Simulation summary

non-crystalline Si₀.₇₈Ge₀.₁₂Al₀.₁O₁.₉₅ / r²SCAN+rVV10 (remark: a learned potential made the glass; this method failed its lab check; its conductivities tend to be low) / κ_AF at room temperature: 0.829 W/(m K) / thermal diffusivity κ/(ρc) at room temperature: 0.497 mm²/s
amorphous Si86Mg14 oxynitride with 20% N / r²SCAN+rVV10 (remark: a learned potential made the glass; this method failed its lab check; its conductivities tend to be low) / κ_AF at room temperature: 1.03 W/(m K) / thermal diffusivity κ/(ρc) at room temperature: 0.540 mm²/s
non-crystalline Si₀.₅₁Al₀.₃₈P₀.₁₁O₁.₈₆₅ / r²SCAN+rVV10 (remark: a learned potential made the glass; this method failed its lab check; its conductivities tend to be low) / κ_AF at room temperature: 0.959 W/(m K) / thermal diffusivity κ/(ρc) at room temperature: 0.505 mm²/s
non-crystalline In₀.₇Zn₀.₂Sn₀.₁O₁.₄₅ / r²SCAN+rVV10 (remark: a learned potential made the glass; this method failed its lab check; its conductivities tend to be low) / κ_AF at room temperature: 0.782 W/(m K) / thermal diffusivity κ/(ρc) at room temperature: 0.312 mm²/s